Simulation summary

We ran r2SCAN ΔSCF on an In atom (with a share of the trapped electrons; neighbours O at 2.04, 2.13 and 2.22 Å; nearest metal In at 2.78 Å; 2.87 Å from the defect) at interstitial H (charge -1; as a hydroxyl; nearest metals Zn at 2.3 Å, Zn at 2.6 Å, In at 2.9 Å, In at 3.0 Å and In at 3.3 Å) in a-InGaZnO4 at a low density of 5.24 g/cm³ (remark: not checked against measurements; a learned potential made the glass; metals trap two of the electrons, and in HSE06 such forms are almost never as stable as charge +1; without the cell's charged background, about 0.2 eV higher per unit of positive charge) and found that its ΔEB(In 3d) with respect to the pristine-film In average is 0.40 eV.